tetragonal hafnium zirconium antimonide HfZrSb (I4/mmm) | r2SCAN meta-GGA | Re εr at 633 nm wavelength -3.6 | ε2 at 633 nm 18
rhombohedral Cu-Ag compound Cu3Ag (R-3m) | r2SCAN meta-GGA | Re εr at 633 nm wavelength -11 | ε2 at 633 nm 6.5
hexagonal niobium phosphide Nb12P7 (P-6) | r2SCAN meta-GGA | Re εr at 633 nm wavelength -0.99 | ε2 at 633 nm 29
orthorhombic Pd-Pt-In compound Pd7Pt2In3 (Fmmm) | r2SCAN meta-GGA | Re εr at 633 nm wavelength -6.3 | ε2 at 633 nm 22
MgPd2Sb2 (Pmmn) | r2SCAN meta-GGA | Re εr at 633 nm wavelength -6.3 | ε2 at 633 nm 12
Sr2PdSn8 (P4/mmm) | r2SCAN meta-GGA | Re εr at 633 nm wavelength -23 | ε2 at 633 nm 22
tetragonal hafnium molybdenum germanide Hf4MoGe3 (I4/mcm) | r2SCAN meta-GGA | Re εr at 633 nm wavelength 3.5 | ε2 at 633 nm 17
rhombohedral Y-Zn-Ga compound Y2Zn16Ga (R3m) | r2SCAN meta-GGA | Re εr at 633 nm wavelength 2.7 | ε2 at 633 nm 33
orthorhombic Sc-Pd-Cu compound Sc6PdCu5 (Cmmm) | r2SCAN meta-GGA | Re εr at 633 nm wavelength -3.9 | ε2 at 633 nm 6.7
tetragonal Sm-Co-Ga compound Sm4Co3Ga16 (P4/mmm) | r2SCAN meta-GGA | Re εr at 633 nm wavelength 5.3 | ε2 at 633 nm 31
orthorhombic Ba4PI3 (Cmmm) | r2SCAN+rVV10 | Re εr at 633 nm wavelength 1.8 | ε2 at 633 nm 0.74
tetragonal Nb-Pd-Zn compound NbPd2Zn3 (P4/mmm) | r2SCAN meta-GGA | Re εr at 633 nm wavelength -8.8 | ε2 at 633 nm 18